According to LDA, Cd1 Mn1 O6 Ti2 [R3, rhombohedral] has a largest spin moment on one atom of 4.624 μB.